Calculated properties

AlTaO4 in P-4m2, at 12 GPa
functional: r²SCANh
calculated energy gap: 4.39 eV